DFT results

initially bare amorphous HfO2, then modified (O replaced by 2 F: 10.0 per nm²), recoil ejection of HfF from the surface, kick along the outward normal to the group HfF as a whole with ligands that it shared with its neighbours, which has 5 Hf-O, 2 Hf-F and 1 F-Hf bonds to the surface and whose Hf lies 3.97 Å below the highest atom, 1.19 nm² cell at 0 K | r2SCAN meta-GGA (remark: a learned potential made the glass) | mean length of its Hf-O bonds to the surface before the kick 2.12 Å | mean length of its Hf-F bonds to the surface before the kick 2.45 Å | fluorine–hafnium bond length to the surface before the kick 2.08 Å | Hf-F bond length within the group before the kick 2.09 Å | summed Bader atomic charges of the moiety before the momentum kick 1.95 e | QTAIM charge of the kicked Hf atom prior to the kick 2.66 e